[DFT (r2SCAN)] γ-tantalum oxide nitride: rms displacement along one axis at 298 K (Ta) = 0.057 Å, rms displacement along one axis at 298 K (O) = 0.088 Å, rms displacement along one axis at 298 K (N) = 0.072 Å
[HSE06 with spin–orbit coupling] Sr4Hf3ZrO12 [P-1, #2], p-type conduction: Seebeck coefficient at 300 K (doping 1e+18 per cm³) = 798 μV/K, Seebeck coefficient at 300 K (doping 1e+19 per cm³) = 600 μV/K, Seebeck coefficient at 300 K (doping 1e+20 per cm³) = 402 μV/K, Seebeck coefficient at 300 K (doping 1e+21 per cm³) = 208 μV/K
[PBEsol with spin–orbit coupling] Sr2PdAu3Al4 [P-4m2, #115]: root mean square Fermi speed = 0.55 ×10⁶ m/s, coupling weighted logarithmic mean phonon energy = 9.3 meV, coupling weighted root mean square phonon energy = 16 meV, lambda times mean square phonon energy = 130 meV², phonon energy below which half of lambda lies = 8.4 meV, highest phonon energy = 36 meV
[HSE06 with spin–orbit coupling] SrCF [C2/m, #12], mobile electrons: highest power factor over relaxation time (300 K) = 10 ×10¹⁰ W/(m K² s), highest power factor over relaxation time (600 K) = 31 ×10¹⁰ W/(m K² s), highest power factor over relaxation time (900 K) = 55 ×10¹⁰ W/(m K² s)
[r2SCAN+rVV10] δ-germanium disulphide, at 600 K: median free path (heat carriers) = 16 nm, median speed (heat carriers) = 2.1 km/s, median lifetime (heat carriers) = 7.1 ps
[r2SCAN+U and HSE06] NiFeTa4O12 [Cmmm]: strongest infrared line = 279 cm-1, strongest infrared line's intensity = 7860 km/mol, total infrared intensity = 27034 km/mol, highest polar longitudinal frequency = 875 cm-1
[r2SCAN with spin–orbit coupling] BeSiAsP [Cc, #9], p-type conduction: Seebeck coefficient at 900 K (doping 1e+18 per cm³) = 669 μV/K, Seebeck coefficient at 900 K (doping 1e+19 per cm³) = 474 μV/K, Seebeck coefficient at 900 K (doping 1e+20 per cm³) = 282 μV/K, Seebeck coefficient at 900 K (doping 1e+21 per cm³) = 119 μV/K
[r2SCAN with spin–orbit coupling] BaSi2 (barium silicide) [P4332, #212] (remark: The undoped crystal's own electrons and holes change the coefficient by 10 μV/K or more up to 10¹⁸ per cm³ at 300 K, up to 10²⁰ at 600 K and up to 10²⁰ at 900 K, and the second set's often at heavier doping and lower temperature too. Those values hang on the gap, and on giving electrons and holes the same relaxation time. r2SCAN usually makes a gap too narrow. HSE06 gives these bands a gap of 0.36 eV): undoped carriers of each sign (300 K) = 1.4e+18 per cm³, undoped carriers of each sign (600 K) = 2.5e+19 per cm³, undoped carriers of each sign (900 K) = 9e+19 per cm³